Calculated properties

Formula; Space group; Functional; Remark; net magnetization [μB/atom]
orthorhombic P2Rb2Si; Ibam; r²SCAN+rVV10; -; 0.00
ZrNiCu2As2; P-3m1; r2SCAN; -; 0.00
tetragonal P3Pr2Pt4; I-4m2; r2SCAN; 4f moments left out; 0.00
cubic C3OTh4; Pm-3m; r2SCAN; -; 0.00
tetragonal Os2Si2Sm; I4/mmm; r2SCAN; 4f moments left out; 0.00
hexagonal CMo2N2Sc; P6_3/mmc; r2SCAN; -; 0.00
Pt2Ga3; P-3m1; r2SCAN; -; 0.00
LiTm2AsS2; P-3m1; HSE06; 4f moments left out; 0.00
tetragonal LaPtZr; P4/nmm; r2SCAN; -; 0.00
Cu2ZrGeS4; P2/m; r2SCAN; -; 0.00
Sc2Ir3Si5; C2/c; r2SCAN; -; 0.00
W5Ga2C4; P-6m2; r2SCAN; -; 0.00